Formula  Symmetry  Case  Method  Remark  Result
monoclinic ZnV2O6 (zinc metavanadate)  C2  -  PBEsol  -  shortest V–neighbor distance in the first coordination shell 1.658 Å; longest V bond length in the first coordination shell 1.663 Å
tetragonal CoMnSn4  I422  -  PBE  not the ground state  total magnetic moment per atom 0.51 μB per atom
hexagonal Ba2CsI2P  P-6m2  -  SevenNet-l3i5 (machine-learned potential)  without LO-TO splitting  highest Γ-point phonon frequency 190 cm^-1
rutile-type calcium bromide  -  under uniaxial strain of -2% in the [110] direction  MACE-MPA-0 (machine-learned potential)  -  E_strained − E_unstrained 1.797 meV atom⁻¹; uniaxial stress (+ tensile, − compressive) -0.843 GPa